Simulation summary

amorphous indium gallium zinc oxide with an atomic ratio of In:Ga:Zn = 2:1:3, O atom (bonded to 2 In and 1 Zn; 3.51 Å from the defect) at an O vacancy (charge 0; the missing O was bonded to 3 In; nearest metals In at 1.9 Å, In at 2.0 Å, In at 2.6 Å, Ga at 2.7 Å and Ga at 3.2 Å); LAK on r2SCAN geometries (remark: such values missed their lab check; a learned potential made the glass); nuclear quadrupole coupling constant C_Q of ¹⁷O: 4.71 MHz
amorphous In-Ga-O with In:Ga = 1:2, O atom (bonded to 2 In and 2 Ga; 3.01 Å from the defect) at an O vacancy holding one H (charge +1; as H on metal; the missing O was bonded to 3 Ga; nearest metals Ga at 1.9 Å, Ga at 2.3 Å, Ga at 2.7 Å, Ga at 2.9 Å and Ga at 2.9 Å); DFT (r2SCAN) (remark: such values missed their lab check; a learned potential made the glass); nuclear quadrupole coupling constant C_Q of ¹⁷O: 3.98 MHz; η (EFG): 0.47